PbSiGeSn (Pmm2, orthorhombic) by PW91 (remark: doubtful: it includes the strain energy of another functional's geometry) => E_mix (ref. Si2GeSn and Pb2GeSn, both Pmm2) 86.73 meV per atom